When the post-reactive complex for MoO2(CH3)Br + Al(CH3)3 → MoO2(CH3)2 + Al(CH3)2Br (ligand exchange, gas phase) (singlet) is calculated with ωB97X-D3(BJ), the Al–Br distance (bond formed in the reaction) is 2.46 Å and the MBO(Al–Br) for the bond formed during the reaction is 0.53.
We ran HSE06 on Al on Y's site next to Si on Y's site in cubic Y2O3 in Ia-3 (charge 0, spin 1/2, on the Y site with 6 O at a mean 2.28 Å and the Y site with 6 O at a mean 2.28 Å, about C1 symmetry, nucleus: O with 4 Y at 2.23 to 2.29 Å, 4.26 Å from the atom with the most spin) (remark: this charge is never the stable one) and found that its principal component of A(¹⁷O) with the smallest absolute value is -13.5 MHz, its ¹⁷O HFC principal value Aii (second largest in magnitude) is -14.2 MHz, its ¹⁷O HFC principal value Aii (greatest in magnitude) is -24.0 MHz and its core correction A1c to the ¹⁷O Fermi-contact hyperfine coupling is 2.00 MHz.
When the (Ti_Hf–V_O) defect complex in tetragonal HfSiO4 in I41/amd (charge -1, spin 1/2, about Cs symmetry, nucleus: O with 1 Si at 1.61 Å, 1 Ti at 2.13 Å and 1 Hf at 2.20 Å, 2.13 Å from the atom with the most spin, mean of 2 alike) is calculated with DD-PBE0 on HSE06 geometries, the isotropic ¹⁷O HFCC is 4.91 MHz, the anisotropic ¹⁷O hyperfine coupling constant b (A∥ = a + 2b) is -1.90 MHz and the spin density integrated over the atom's Voronoi cell is 0.019 electrons.
We ran HSE06 on vacant O site near the boundary between non-crystalline HfO2 and non-crystalline InGaZn4O7 (0.2 Å into the amorphous HfO2 from interface 1, total charge +2, reaction: H in the O vacancy + H on a nearby anion → the vacancy + H2) (remark: one path at one site in one model; the vacancy has moved by the end; may include a change elsewhere in the stack; not checked against measurements) and found that its activation energy for the reverse reaction, Ea,r is 1.20 eV and its energy difference between final and initial states, E_f − Ei is -0.19 eV.